| Crystal | System | Method | Remark | Result |
|---|---|---|---|---|
| non-crystalline HfO2 with 6.7 surface OH groups per square nanometer | reaction Hf(NMe2)4 → HfC8H24N4(H)* (in which the surface's O-H bond parts, with what it took from the surface in brackets; Hf(NMe2)4 = tetrakis(dimethylamido)hafnium) at a full inhibitor layer of 1,2-ethanedithiol (bound by ethanedithiol + OH* → C2H5S2* + H2O; 3.3 per nm²), 1.19 nm² supercell | HSE06-D3(BJ)//r²SCAN+rVV10 | not checked against measurements; one patch of a glass that a learned potential made | ETS relative to the separated reactants -0.51 eV; Ea from the adsorbed state 0.40 eV |
| bare TiN(100) | reaction [C4H10Si]H* + MoCl5 → [C4H10Si]MoCl4* + HCl at a full inhibitor layer of butylsilane (bound by SiH3(nBu) → SiC4H11* + ½ H2; 5.6 per nm²), less one molecule per cell,, 1.78 nm² cell | rev-vdW-DF2//r²SCAN+rVV10 | not checked against measurements; a lower path may exist; from a constrained structure, not a true saddle; other bonds change too; the true top may be higher | ETS relative to the separated reactants 2.23 eV |
| bare W(110) | reaction Mo(cht)(CO)3 → Mo(cht)(CO)2* + CO* (Mo(cht)(CO)3 = tricarbonyl(cycloheptatriene)molybdenum) at a full inhibitor layer of pyridine (bound by pyridine → C5H4N* + ½ H2; 4.7 per nm²), 1.48 nm² cell | r²SCAN+rVV10 | not checked against measurements; a higher saddle may lie on the way; the inhibitors move aside, over an unknown barrier | ETS relative to the separated reactants 1.94 eV; Ea from the adsorbed state 2.56 eV; change in transition-state energy due to the inhibitor (inhibited − uninhibited, most favorable site on each) 8.01 eV |